When a $\mathrm{Cl_{Se}}$ center (site 3 of 3) in trigonal ZrSn$_{2}$Se$_{6}$ (P-3m1) (substituted fraction x = 1/24) is calculated with rVV10, the substitution energy is -1.09 eV.
When the (010) facet of monoclinic InSeO3F (P21/m) (10.2 Å thick layer) is calculated with DFT (LDA), the electron affinity (EA) is 4.80 eV.
When a $\mathrm{V_{Sc}}^{0}$ center in hexagonal Sc$_{2}$HfB$_{6}$ (P6/mmm) (supercell of 27 atoms) is calculated with HISS, the DOS near E$_{F}$ (about ±0.4 eV) is 0.163 states/eV per atom.
We ran DFT-r2SCAN on a $\mathrm{P_{Se}}$ center in cubic In$_{3}$Se$_{4}$ (P-43m) (substituted fraction x = 1/16) and found that its DOS near E$_{F}$ (about ±0.4 eV) is 0.281 states/eV per atom.
When a $\mathrm{Na_{Cu}}$ center (site 2 of 2) in famatinite-type Cu$_{3}$SbSe$_{4}$ (substituted fraction x = 1/12) is calculated with HSE03, the DOS near E$_{F}$ (about ±0.4 eV) is 0.084 states/eV per atom.
We ran DFT (LDA) on a $\mathrm{O_{N}}$ center in tetragonal Sr$_{2}$RhPtN (P4/mmm) (doped with 16.7% oxygen) and found that its DOS near E$_{F}$ (about ±0.4 eV) is 0.373 states/eV per atom.
We ran HISS on the (100) surface of BeZn3Te4 (I-42m) (14.9 Å film) (remark: doubtful: it includes the strain energy of another functional's geometry) and found that its surface energy σ is 0.92 J/m^2.
When a $\mathrm{V_{Mg}}^{0}$ center in orthorhombic MgPtAl (Pnma) (supercell of 24 atoms) is calculated with DFT-HSE06, the DOS near E$_{F}$ (about ±0.4 eV) is 0.308 states/eV per atom.
We ran PET-OMat-S (machine-learned potential) on a $\mathrm{V_{Sn}}^{0}$ center (next to 4 Ge) in monoclinic SnGe$_{4}$Si (Pm) (24-atom simulation cell, with respect to the elemental phases) and found that its formation enthalpy is 2.04 eV.
When the (001) surface of orthorhombic ScAu$_{3}$ (Pmmn) (5.0 Å slab) is calculated with TM, the calculated energy gap is 0.00 eV.
When the (110) surface of orthorhombic BaPtPdAl$_{2}$ (Cmme) (8.9 Å slab) is calculated with r2SCAN+SOC, the DOS near E$_{F}$ (about ±0.2 eV) is 0.469 states/eV per atom.
We ran HSEsol on hexagonal CaRh$_{3}$Ge$_{2}$ (P6/mmm) (remark: doubtful) and found that its DOS near E$_{F}$ (about ±0.4 eV) is 0.299 states/eV per atom.